Within RPBE//rev-vdW-DF2, HF adsorbed on Si-terminated PtSi(011) (axes b < a < c) with 5.1 F per nm² adsorbed beforehand (in-plane cell area 1.58 nm²) (remark: the same calculation in rev-vdW-DF2 missed its lab check on clean surfaces) is found to have an adsorption energy (negative if bound) of -0.01 eV and a change in adsorption energy from the clean surface (positive if weaker) of 0.03 eV.
Within optB88-vdW//rev-vdW-DF2, N2/Ru(0001) precovered with dmbd at a density of 1.3 nm⁻² (1.59 nm² cell, dmbd: 2,3-dimethylbutadiene) (remark: the same calculation in rev-vdW-DF2 missed its lab check on clean surfaces) is found to have an adsorption energy (negative if bound) of -0.75 eV.
Within optB88-vdW//rev-vdW-DF2, SiH3Cl adsorbed on Si-terminated C54-TiSi2(111) precovered with 8.8 Br per nm² (1.36 nm² cell) (remark: the same calculation in rev-vdW-DF2 missed its lab check on clean surfaces; the surface itself rearranges; the layer rearranges into a lower form than its reference; the search may have missed a lower arrangement of the layer; may include a further rebuilding of the surface; the layer is metastable) is found to have an adsorption energy (negative if bound) of -0.41 eV.
Within HSE06-D3//r2SCAN+rVV10, SiHCl3 on a fluorinated bixbyite In2O3(111) slab with 3.4 F in bridging sites per nm² (non-dissociative adsorption, θ = 0.56 nm⁻²) (remark: not checked against measurements; at best metastable, as a reacted form is lower in r2SCAN+rVV10) is found to have an adsorption energy (negative if bound) of -1.16 eV.
Within HSE06-D3//r2SCAN+rVV10, AsH3 on fluorinated r-SnO2(110) with terminal and bridging F densities of 4.7 and 4.7 nm⁻² (non-dissociative adsorption, θ = 0.78 nm⁻²) (remark: not checked against measurements; depends on the slab's thickness) is found to have an adsorption energy (negative if bound) of -0.38 eV.
EtOH adsorbed on Pt(111), with a quarter layer of O in fcc hollows (2×2) (coverage 0.94 per nm², intact) was studied in vdW-DF2 (remark: not checked against measurements), where its adsorption energy (negative if bound) equals -0.58 eV.
Within r2SCAN+rVV10//rev-vdW-DF2, AlH3(N(CH3)3) adsorbed on the Al/Ir-terminated (110) surface of IrAl, precovered with 2.9 PF3/nm² (in-plane cell area 1.02 nm²) (remark: the same calculation in rev-vdW-DF2 missed its lab check on clean surfaces; a bond is so stretched that an adsorbate may be little more than its pieces; it may split as it lands) is found to have an adsorption energy (negative if bound) of -3.85 eV and a change in adsorption energy from the clean surface (positive if weaker) of 0.38 eV.
BF3 on a GaN(0001) slab with OH on three out of four top Ga atoms and H2O on the others (non-dissociative adsorption, θ = 0.95 nm⁻²) was studied in ωB97M-V//r2SCAN+rVV10 (remark: not checked against measurements; the slab has an unscreened polarization field; the surface is metastable, as it has a lower form), where its adsorption energy (negative if bound) equals -1.34 eV.
Within ωB97M-V//r2SCAN+rVV10, HBr on alpha-Al2O3(0001) bearing 5.1 singly coordinated OH and 5.1 bridging OH per nm² (non-dissociative adsorption, θ = 0.73 nm⁻²) (remark: not checked against measurements; at best metastable, as a reacted form is lower in r2SCAN+rVV10) is found to have an adsorption energy (negative if bound) of -0.27 eV.
Within rev-vdW-DF2, HCN adsorbed on Al/Co-terminated CoAl(110) precovered with 2.2 I per nm² (0.91 nm² cell) (remark: this method missed its lab check on clean surfaces) is found to have an adsorption energy (negative if bound) of -2.35 eV and a change in adsorption energy from the clean surface (positive if weaker) of -0.06 eV.
Within ωB97M-V//r2SCAN+rVV10, F2 on the chlorinated rutile TiO2(110) surface carrying 2.6 terminal and 2.6 bridging Cl atoms per nm² (non-dissociative adsorption, θ = 0.87 nm⁻²) (remark: not checked against measurements; depends on the slab's thickness; at best metastable, as a reacted form is lower in r2SCAN+rVV10) is found to have an adsorption energy (negative if bound) of -0.13 eV.
Within vdW-DF2, TiN(111) with a full layer of F in place of the next N layer, with adsorbed O3 (non-dissociative adsorption, θ = 1.08 nm⁻²) (remark: not checked against measurements; an idealized termination; at best metastable, as a reacted form is lower in r2SCAN+rVV10; a bond of the surface opens) is found to have an adsorption energy (negative if bound) of -2.45 eV.
Within rev-vdW-DF2, SiH3N(CH3)2 on the Si-terminated (110) surface of Mo3Si precovered with 16.3 O/nm² (in-plane cell area 1.35 nm²) (remark: this method missed its lab check on clean surfaces; the surface itself rearranges; the layer rearranges into a lower form than its reference; it may split as it lands; the search may have missed a lower arrangement of the layer; may include a further rebuilding of the surface) is found to have an adsorption energy (negative if bound) of -2.22 eV.
Within rev-vdW-DF2, (CH3)2NNH2 adsorbed on the Mo(110) surface precovered with 5.3 × 10^14 I atoms/cm² (in-plane cell area 1.12 nm²) (remark: this method missed its lab check on clean surfaces) is found to have an adsorption energy (negative if bound) of -0.95 eV and a change in adsorption energy from the clean surface (positive if weaker) of 0.82 eV.
clean In0.5Ga0.5As(110) with adsorbed SiF4 (non-dissociative adsorption, θ = 0.69 nm⁻²) was studied in r2SCAN+rVV10 (remark: this method missed its lab check; the alloy is an ordered stand-in), where its adsorption energy (negative if bound) equals -0.42 eV.
Zr(NEtMe)4 adsorbed on bare wurtzite ZnO(10-10) (non-dissociative adsorption, θ = 0.54 nm⁻²) was studied in r2SCAN+rVV10 (remark: not checked against measurements), where its adsorption energy (negative if bound) equals -3.97 eV.
AlHCl2 on the Al-terminated (110) surface of D0₂₃ ZrAl3 was studied in RPBE//rev-vdW-DF2 (remark: the same calculation in rev-vdW-DF2 missed its lab check), where its adsorption energy (negative if bound) equals -1.50 eV and its formation energy (against Al(s), HCl(g) and H2(g)) equals -3.12 eV.
SiH3N(CH3)2 on the Si-terminated (112) surface of tetragonal WSi2 bearing 4.0 N(CH3)2 species per nm² (in-plane cell area 1.24 nm²) was studied in optB88-vdW//rev-vdW-DF2 (remark: the same calculation in rev-vdW-DF2 missed its lab check on clean surfaces), where its adsorption energy (negative if bound) equals -0.52 eV.
Within r2SCAN+rVV10//rev-vdW-DF2, adsorbed SiH3CH3 on the silicon-terminated (10-12) surface of NbSi2 already bearing 3.9 N(CH3)2 per square nanometer (in-plane cell area 1.53 nm²) (remark: the same calculation in rev-vdW-DF2 missed its lab check on clean surfaces; an adsorbed state may be short-lived) is found to have an adsorption energy (negative if bound) of -0.30 eV.
Within rev-vdW-DF2, adsorbed Si2H6 on CoSi(100) (mixed Co/Si termination, Cl precoverage 8.5 nm⁻²) (in-plane cell area 1.17 nm²) (remark: this method missed its lab check on clean surfaces; the surface itself rearranges; it may split as it lands) is found to have an adsorption energy (negative if bound) of -0.30 eV.
Within ωB97M-V//r2SCAN+rVV10, HNMe2 adsorbed on β-Si3N4(0001) with 6.0 Si-H and 6.0 NH per nm² (non-dissociative adsorption, θ = 0.67 nm⁻²) (remark: not checked against measurements) is found to have an adsorption energy (negative if bound) of -0.54 eV.
adsorbed NH3 on Ir(111) with preadsorbed CH2CHCH2 at 1.9 per nm² (in-plane cell area 1.03 nm²) was studied in rev-vdW-DF2 (remark: this method missed its lab check on clean surfaces), where its adsorption energy (negative if bound) equals -0.97 eV and its change in adsorption energy from the clean surface (positive if weaker) equals 0.33 eV.
CoCp(CO)2 adsorbed on a free monolayer of WSe2 (coverage 0.66 per nm², intact) was studied in RPBE-D3//r2SCAN+rVV10 (remark: not checked against measurements), where its adsorption energy (negative if bound) equals -0.59 eV.
Within optB88-vdW//rev-vdW-DF2, adsorbed CuCl on the aluminum-terminated (001) surface of θ-phase CuAl2 precovered by 5.5 copper atoms per square nanometer (in-plane cell area 1.46 nm²) (remark: the same calculation in rev-vdW-DF2 missed its lab check on clean surfaces; an adsorbed state may be short-lived; the layer has a lower arrangement that the search missed) is found to have an adsorption energy (negative if bound) of -3.65 eV.
Within RPBE//rev-vdW-DF2, adsorbed SiH4 on the silicon-terminated (111) surface of CoSi2 already bearing 1.8 PF3 per square nanometer (in-plane cell area 1.12 nm²) (remark: the same calculation in rev-vdW-DF2 missed its lab check on clean surfaces) is found to have an adsorption energy (negative if bound) of 0.12 eV and a change in adsorption energy from the clean surface (positive if weaker) of 0.02 eV.
Within rev-vdW-DF2, C2H6 adsorbed on the Al-terminated NiAl(100) surface (remark: this method missed its lab check) is found to have an adsorption energy (negative if bound) of -0.18 eV and a formation energy (against CH4(g) and H2(g)) of 0.53 eV.
Within r2SCAN+rVV10//rev-vdW-DF2, CH3CH(CH3)OH adsorbed on the Rh(111) surface precovered with 6.0 × 10^14 Cl atoms/cm² (in-plane cell area 1.01 nm²) (remark: the same calculation in rev-vdW-DF2 missed its lab check on clean surfaces; the slab's lower magnetic state isn't used) is found to have an adsorption energy (negative if bound) of -1.10 eV and a change in adsorption energy from the clean surface (positive if weaker) of -0.07 eV.
Within RPBE-D3//r2SCAN+rVV10, EtSH adsorbed on fluorinated rutile GeO2(110), with 5.6 terminal F and 5.6 bridging F per nm² (non-dissociative adsorption, θ = 0.93 nm⁻²) (remark: not checked against measurements; the gap nearly closes, so it's sensitive to the cell and method; depends on the slab's thickness) is found to have an adsorption energy (negative if bound) of -0.53 eV.
Ru(chd)(CO)3 adsorbed on Al-terminated RuAl(100) precovered with 6.2 CH3 per nm² (1.61 nm² cell, chd: 1,3-cyclohexadiene) was studied in rev-vdW-DF2 (remark: this method missed its lab check on clean surfaces), where its adsorption energy (negative if bound) equals -0.68 eV and its change in adsorption energy from the clean surface (positive if weaker) equals 0.56 eV.
Within RPBE//rev-vdW-DF2, Al(CH2CHCH2)I2 adsorbed on the Al-terminated Ni2Al3(10-11) surface (remark: the same calculation in rev-vdW-DF2 missed its lab check) is found to have an adsorption energy (negative if bound) of -1.98 eV and a formation energy (against Al(s), CH4(g), HI(g) and H2(g)) of -0.16 eV.
Within optB88-vdW//rev-vdW-DF2, SiH3Cl adsorbed on Si-terminated tetragonal MoSi2(112) precovered with 3.6 (Cp) per nm² (in-plane cell area 1.65 nm²) (remark: the same calculation in rev-vdW-DF2 missed its lab check on clean surfaces; the search may have missed a lower arrangement of the layer) is found to have an adsorption energy (negative if bound) of -0.40 eV.
Within r2SCAN+rVV10//rev-vdW-DF2, IrCl3 adsorbed on Si-terminated IrSi(011) (axes b < a < c) precovered with 7.6 CH3 per nm² (in-plane cell area 1.57 nm²) (remark: the same calculation in rev-vdW-DF2 missed its lab check on clean surfaces; the layer rearranges into a higher form than its reference, and a lower one may exist; it may split as it lands) is found to have an adsorption energy (negative if bound) of -2.59 eV.